{"compound": "In₂PSb (101̄0)", "space_group": "P3̄m1", "system": "6.9-Å-thick slab", "method": "PBEsol+D3(BJ)", "remark": "doubtful", "mean density of states in a window of roughly ±0.2 eV centred on EF [states/eV per atom]": 0.326}
{"compound": "Ti₂PBi (112̄0)", "space_group": "P6₃/mmc", "system": "7.3-Å-thick slab", "method": "vdW-DF2", "mean density of states in a window of roughly ±0.2 eV centred on EF [states/eV per atom]": 0.749}
{"compound": "LaCrAs2", "space_group": "R-3m", "system": "(11-20) surface, 8.0 Å film", "method": "GAM", "mean density of states in a window of roughly ±0.2 eV centred on EF [states/eV per atom]": 0.488, "spin polarization near EF [%]": 31.30, "largest atomic spin magnetic moment [Bohr magnetons]": 3.553}
{"compound": "intermetallic La₃Pd₂CuIn₃ (101̄0)", "space_group": "P6̄2m", "system": "6.6-Å-thick slab", "method": "SG4", "mean density of states in a window of roughly ±0.2 eV centred on EF [states/eV per atom]": 0.743}